Computed values

HSE06@PBE run on antifluorite Na2Se, +1% equibiaxial strain in (110) finished: calculated band gap = 2.86 eV
GGA-PBEsol run on rhombohedral ordered Sc0.5Al0.5N in R-3m, ε_biax = +1.6% in the (0001) plane, all other strains zero finished: calculated smallest direct gap = 2.490 eV